Simulation summary

[OFR2] Ti2Pt2In in P4/mbm: power reflection coefficient at 589 nm = 57.07 %, k (589 nm) = 3.510, RI at 193 nm = 1.112, k (193 nm) = 2.402
[GGA-PBEsol] orthorhombic Pb4SSe2Te in #67: power reflection coefficient at 589 nm = 61.94 %, RI at 589 nm = 6.042, RI at 193 nm = 1.305, k (193 nm) = 1.369
[r²SCAN] monoclinic In2BPAs2 in #6: power reflection coefficient at 589 nm = 38.89 %, RI at 589 nm = 3.853, k (589 nm) = 1.292, RI at 193 nm = 1.413, k (193 nm) = 2.431
[LDA] rhombohedral KNaLiAu3P2 in #160 (remark: doubtful): power reflection coefficient at 589 nm = 34.67 %, k (589 nm) = 1.525
[mBEEF] Zr2Ru6C in Fm-3m: power reflection coefficient at 589 nm = 47.94 %, RI at 589 nm = 3.997, k (589 nm) = 2.397, RI at 193 nm = 1.546, k (193 nm) = 2.780
[r2SCAN+rVV10] trigonal Ti2MoS2Se4 in #156: power reflection coefficient at 589 nm = 34.41 %, RI at 589 nm = 3.568, k (589 nm) = 0.945, RI at 193 nm = 1.247, k (193 nm) = 1.854
[GGA-PBEsol] rhombohedral Ru3Co2Al5 in #166, at 12 GPa: power reflection coefficient at 589 nm = 45.85 %, RI at 589 nm = 3.014, k (589 nm) = 2.481, RI at 193 nm = 2.542, k (193 nm) = 1.448
[r²SCAN] trigonal V3NbAl2N2 in #156: power reflection coefficient at 589 nm = 45.66 %, RI at 589 nm = 3.722, k (589 nm) = 2.258, RI at 193 nm = 1.714, k (193 nm) = 2.490